Crystal; Case; Method; Remark; Energy relative to AbBcA BcAaB stacking [meV per unit cell]; Interlayer spacing between the facing atomic planes [Å]; Interlayer shear mode of rigid layers [cm-1]; Interlayer breathing mode of rigid layers [cm-1]
a bilayer of α-In2Se3-type Al2Se3 (fourfold side up) on α-In2Se3-type Al2Se3 (fourfold side down) in AbBcA CaBbC stacking; sites lettered from the bottom, anions in capitals; LDA; not checked against measurements; 9.87; 3.182; 12.2; 25.4